GaGe2SbTe5 in #156, Si_Sb defect, 1 out of 4 / rev-vdW-DF2 / near-Fermi-level density of states (DOS, window half-width ≈ 0.4 eV): 0.353 states/eV per atom